Computed values

compound  space group  system  method  calculated band gap [eV]  measured
GdGa3O6 (gadolinium gallium oxide)  R3  -  RS-DDH  4.92  -
NiFe5 intermetallic  P2/m  -  HSE06  0.00  -
SrIrSi  P4/nmm  -  HSE06  0.00  -
ZrSn3O8 (zirconium tin oxide)  Pmmm  -  r2SCANh  3.16  -
ZrMo2C2 (zirconium molybdenum carbide)  Immm  -  r2SCAN+D3(BJ)  0.00  -
NiAs-type MgTe  P6_3/mmc  -  HSE06  1.47  MgTe (phase not stated): band gap 3.49 eV
β-KrF2  P4_2/mnm  at a pressure of 1.5 GPa  r²SCAN  3.11  -
Ge5C3  Cm  -  r²SCAN  0.00  -
Nb2Mo  P4/mmm  -  r2SCAN+SOC  0.00  -
BeSnSb2 (beryllium tin antimonide)  I-42d  -  HSEsol  0.50  -
ZnInGaSe4 (zinc indium gallium selenide)  I-4  -  RS-DDH  1.98  -
MgSnP2O8  C2/m  -1.5% biaxial (100) strain at constant perpendicular cell length  DD-RSH-CAM  7.53  -
Zn2CdHgS3Se  Amm2  -  ωB97X  6.04  -
CaGaH5  P21  +3% biaxial strain in the (001) plane, other dimensions held  r²SCAN  2.93  -
Al5AsSb4  Imm2  on the lattice of Ga5AsSb4  vdW-DF  1.21  -
Bi2SnTe (bismuth tin telluride)  I-42d  -  TPSS  0.00  -